DFT results

Q: What does DFT-r2SCAN give for LaAsP₄ [P2₁/m, no. 11]?
A: The mean phonon frequency (La) is 106 cm-1, the mean phonon frequency (As) is 153 cm-1 and the mean phonon frequency (P) is 293 cm-1.

Task: estimate the DFT-r2SCAN result for Hf2S [P63/mmc].
Answer: rms displacement at 298 K (Hf, c) 0.057 Å, rms displacement at 298 K (Hf, perpendicular to c) 0.064 Å, rms displacement at 298 K (S, c) 0.066 Å and rms displacement at 298 K (S, perpendicular to c) 0.066 Å

Task: estimate the DFT-r2SCAN result for CsH2AsO4 [Fdd2] (at 300 K).
Answer: lattice thermal conductivity within one 100 nm grain (a) 1.7 W/(m K), lattice thermal conductivity within one 100 nm grain (b) 1.6 W/(m K) and lattice thermal conductivity within one 100 nm grain (c) 0.71 W/(m K)

Task: estimate the HSE06 with spin–orbit coupling result for hole carriers in TiP₂O₆F₂ [P-3m1, no. 164].
Answer: Seebeck coefficient at 900 K (doping 1e+18 per cm³) 736 μV/K, Seebeck coefficient at 900 K (doping 1e+19 per cm³) 537 μV/K, Seebeck coefficient at 900 K (doping 1e+20 per cm³) 339 μV/K and Seebeck coefficient at 900 K (doping 1e+21 per cm³) 145 μV/K